First-principles data

r2SCAN+rVV10//rev-vdW-DF2 run on reaction CH3CH(CH3)OH* → CH3CH(CH2)OH* + H* on Ru(0001) precovered with 1.3 hfac per nm², 1.59 nm² cell, hfac: hexafluoroacetylacetonate (remark: the same calculation in rev-vdW-DF2 missed its lab check on clean surfaces' barriers) finished: activation energy (Ea) relative to the adsorbed reactant state = 0.58 eV
r2SCAN run on near-interfacial Hf atom occupying one Si site in a stack of SiO2 on the polar planes of 4H-SiC, 2.5 Å into the amorphous SiO2 from interface 2, the C face, (000-1), of 4H-SiC against SiO2, at a site bonded to 1 C + 3 O, Fermi level at the VBM of 4H-SiC, against hcp Hf and Si (remark: one site in one model; includes a wider rearrangement of the stack; its rebonding leaves an atom further out short of a bond; not checked against measurements) finished: E_form(q = +1) = -1.24 eV, E_form(q = 0) = 0.08 eV, E_form(q = -1) = 0.80 eV, E_form(q = -2) = 2.96 eV
HSE06 run on wurtzite-structure ZnS with 4.17% of its cation sites occupied by Mg, fully relaxed, single Zn46Mg2S48 SQS (remark: not checked against measurements) finished: basal-plane static dielectric constant at fixed strain = 8.02, static relative permittivity εr along c at constant strain = 8.54, ion-clamped dielectric constant perpendicular to c = 5.01, high-frequency relative permittivity ε∞ along c = 5.10
LDA run on O-deficient, Sc-doped monoclinic HfO2 (P21/c), 6.25% of cation sites holding Sc and 1.56% of O sites empty for charge neutrality, in-plane lattice fixed to the polar phase's (001) plane at -2% biaxial strain, most stable orientation of this phase, one Hf30Sc2O63 special quasirandom structure (remark: not checked against measurements) finished: relative energy (polar Pca2_1 film = 0) = -37.3 meV per formula unit
B2GP-PLYP-D3(BJ)//ωB97X-D3(BJ) run on gas-phase dissociative ionization e⁻ + CoFCl(tmeda) → CoFCl + tmeda⁺ + 2 e⁻, tmeda: tetramethylethylenediamine (remark: not checked against measurements) finished: thermochemical threshold at 0 K = 9.37 eV
ωB97M-V/SMD//B3LYP-D4 run on aqueous cleavage of the Ge-Ge bond of GeH3-GeH3 (a cluster model of germanium) by NH2O⁻, 1 M etchant, +3 explicit H2O, direct reaction, no adduct formed (remark: this method missed its lab check; the vibrations don't confirm a saddle) finished: electronic energy of the first transition state relative to the separated reactants (Ge-O forms and Ge-Ge breaks) = 27.1 kJ/mol
PBEsol ΔSCF on r2SCAN+rVV10 geometries run on clean hexagonal La2O3(0001), C atom (bonded to 3 F and C; one of 2 alike) of intact adsorbed hexafluoroacetylacetone (enol), surface coverage 0.83 nm⁻² (remark: its lab check passed, but had no case like this; a little less sure, as it converged slowly) finished: binding energy Eb of the carbon 1s level with respect to the vacuum level of the surface without adsorbates (calibrated to one measured line) = 296.54 eV
HSE06 on r2SCAN geometries run on amorphous mixed oxide of indium, gallium and zinc in the atomic proportions 10:1:1, O atom (bonded to 3 In at 2.00 to 2.12 Å), undefected host, quenched structure no. 7 (remark: such values missed their lab check; a learned potential made the glass) finished: oxygen-17 quadrupolar coupling C_Q = 5.04 MHz
RPBE run on ruthenium on W sites in the tetragonal WSi2(110) / N-terminated TiN(111) coincidence interface, area per solute 0.71 nm², supercell with 4:9 surface cells, rotation angle 0.2°, in-plane strains in TiN of 1.2% and 0.4% (remark: not checked against measurements; an idealized interface, with no sites tried inside the TiN) finished: E_seg at the most stable segregation site, relative to a substitutional site in bulk WSi2 (negative if bound) = -1.33 eV
LAK on r2SCAN geometries run on BAs (F-43m) with Ge replacing 1.56% of the B atoms (5.7×10²⁰ cm⁻³), periodically repeated neutral dopants, lattice constants fixed at the undoped r2SCAN values, no SOC (remark: not checked against measurements) finished: dopant scattering strength for electrons 0.01 eV from the band edge at scattering vector 0.66 Å⁻¹, as rms matrix element times cell volume = 11 eV Å³
HSE06 run on quartz (SiO2) in P3_221, trigonal, K-C pair (K_i–C_O), charge 0, spin 1/2, about C1 symmetry, nucleus: O with 2 Si at 1.61 to 1.62 Å, 2.79 Å from the atom with the most spin finished: integrated p spin density inside the atomic PAW sphere = 0.018 electrons
r2SCAN run on Cu in Fm-3m, Mn-O pair (Mn on Cu's site and interstitial O), 108-site supercell, 4.07 Å apart, sharing 1 host neighbour, O beside 6 Cu finished: relaxation volume change ΔV_rel on pairing = -0.2 Å³, largest displacement among the host lattice atoms = 0.20 Å, partial charge on manganese from Bader analysis = 0.72 e, minimum Mn-Cu distance = 2.48 Å, off-centre shift of manganese relative to its lattice site = 0.04 Å, partial charge on oxygen from Bader analysis = -1.14 e
optB88-vdW//rev-vdW-DF2 run on MoO2Cl2 on the Si-terminated (112) surface of tetragonal MoSi2 bearing 4.0 N(CH3)2 species per nm², simulation cell of 1.24 nm² in the surface plane (remark: the same calculation in rev-vdW-DF2 missed its lab check on clean surfaces; the surface itself rearranges; it may split as it lands) finished: ΔE_ads (negative for stable adsorption) = -2.81 eV
B3LYP-D4/C-PCM run on first intermediate along the water-hydrolysis pathway of the Ge-Si bond of Ge(SiH3)(OH)2-SiH3 (SiGe cluster) in aqueous solution, 4 further explicit waters, in pure water, associative path; at this point: adduct finished: Ge–Si_LG distance (LG: leaving group) = 2.401 Å
harmonic transition-state theory on rev-vdW-DF2 run on the reaction SiCl4* → SiCl3* + Cl* on Ni-terminated δ-Ni2Si(100) (axes b < a < c) precovered with 5.7 CO per nm², 1.05 nm² cell (remark: this method missed its lab check on clean surfaces' barriers; the layer rearranges into a higher form than its reference, and a lower one may exist; any barrier to entering the layer is left out; may be too fast, as any rise to the separated fragments isn't counted) finished: log10 γ (reaction probability per gas-phase collision with the surface, no blocking by the layer, 300 °C) = -5.5
PBEsol on r2SCAN geometries run on K_W in a-WSi2, unweighted average over sites (remark: not checked against measurements; a learned potential made the glass) finished: E_f of the substitutional defect relative to bulk K and bulk W = 3.95 eV